crystal	space group	theory	remark	energy relative to the composition-weighted average of ScIn$_2$AlN$_4$ and ScGa$_2$AlN$_4$ in their P2/m forms [meV per atom]
ordered Sc$_{0.25}$In$_{0.25}$Ga$_{0.25}$Al$_{0.25}$N	P2/m, no. 10	HSE06 hybrid DFT	doubtful: it includes the strain energy of another functional's geometry	-5.971